According to r²SCAN, monoclinic Mo4W3Ta [P2/m] has a formation energy per atom of -0.05 eV atom⁻¹.
According to LDA, trigonal Al2Zn3Cu4 [P-3m1] (remark: doubtful: it includes the strain energy of another functional's geometry) has a formation energy per atom of -0.14 eV atom⁻¹.
According to AM05, tetragonal Cd2OSe [I-42d] (remark: doubtful: it includes the strain energy of another functional's geometry) has a formation energy per atom of -0.74 eV atom⁻¹.
At the HSE06 level, monoclinic Ga2LaAg3O6 [C2/m] shows a formation energy per atom of -1.52 eV atom⁻¹.
At the HSE06 level, tetragonal AlZnTi2 [P4/mmm] (remark: doubtful: it includes the strain energy of another functional's geometry) shows a formation energy per atom of -0.30 eV atom⁻¹.
According to r2SCAN+SOC, trigonal WNb2ZrN4 [P3m1] (remark: doubtful: it includes the strain energy of another functional's geometry) has a formation energy per atom of -1.11 eV atom⁻¹.
At the PET-OMat-S (machine-learned potential) level, orthorhombic Cu2GeSSe2 [Cmc2_1] shows a formation energy per atom of -0.25 eV atom⁻¹.
At the r2SCAN-L level, orthorhombic ordered CaPtSi0.5Ge2.5 [Amm2] (remark: doubtful: it includes the strain energy of another functional's geometry) shows a formation energy per atom of -0.52 eV atom⁻¹.
According to PBEsol, monoclinic Cu3SbTeSe3 [Cm] has a formation energy per atom of -0.12 eV atom⁻¹.
At the HSE06 level, monoclinic Ag3Zn2 [C2/m] (remark: doubtful: it includes the strain energy of another functional's geometry) shows a formation energy per atom of -0.05 eV atom⁻¹.
Measurements on AlAu2 (γ) find a formation enthalpy of -104.7 kJ/mol, or -0.3617 eV/atom. At the vdW-DF-cx level, MoSi2-type AlAu2 (remark: doubtful: it includes the strain energy of another functional's geometry) shows a formation energy per atom of -0.34 eV atom⁻¹.
According to SCAN, BiVO4 [Pbcn] (remark: doubtful: it includes the strain energy of another functional's geometry) has a formation energy per atom of -2.10 eV atom⁻¹.